Calculated properties

InNbO₄ (indium orthoniobate) in No. 30, free holes / HSE06 + SOC / largest ratio of power factor to scattering time at 300 K 16 ×10¹⁰ W/(m K² s) / largest ratio of power factor to scattering time at 600 K 29 ×10¹⁰ W/(m K² s) / largest ratio of power factor to scattering time at 900 K 37 ×10¹⁰ W/(m K² s)
Sr₃Ga₄O₉ in No. 2, CB electrons / r2SCAN + SOC / Seebeck coefficient at 300 K and a carrier concentration of 1e+18 cm⁻³ -370 μV/K / Seebeck coefficient at 300 K and a carrier concentration of 1e+19 cm⁻³ -183 μV/K / Seebeck coefficient at 300 K and a carrier concentration of 1e+20 cm⁻³ -54 μV/K
Rb₂AgSb in No. 63, calculated at 300 K / r2SCAN+rVV10 / lattice thermal conductivity κ_L in the a direction 0.92 W m-1 K-1 / lattice thermal conductivity along the b axis 0.64 W m-1 K-1 / lattice thermal conductivity along [001] 0.79 W m-1 K-1
Ba₂Ge₅Si₃O₁₈ in No. 174 / DFT (r2SCAN) / max. polar LO freq. 1132 cm⁻¹
WNiP₂ in No. 194 / DFT (r2SCAN) / percent expansion of the a axis for 1% volume expansion 0.36 / percent c-axis strain at 1% volumetric strain 0.29
NaScP₂S₆ in No. 43, calculated at 600 K / DFT (r2SCAN) / 50% quantile of the κ_L-weighted phonon frequency distribution for a 100 nm grain size 40 cm⁻¹ / 90% quantile of the κ_L-weighted phonon frequency distribution for a 100 nm grain size 105 cm⁻¹
BaNiCo₃O₈ in No. 166 / r2SCAN+U / vibrational contribution to the free energy at 50 K 75 meV atom⁻¹ / vibrational contribution to the free energy at 100 K 74 meV atom⁻¹ / vibrational contribution to the free energy at 200 K 67 meV atom⁻¹ / vibrational contribution to the free energy at 298 K 53 meV atom⁻¹ / vibrational contribution to the free energy at 600 K -22 meV atom⁻¹ / vibrational contribution to the free energy at 1000 K -177 meV atom⁻¹
clinopyroxene zinc metasilicate in No. 15, calculated at 600 K / DFT (r2SCAN) / median phonon group velocity (heat-carrying modes, κ_max direction) 2.5 km/s / median lifetime of heat-carrying phonons along the direction of highest thermal conductivity 0.49 ps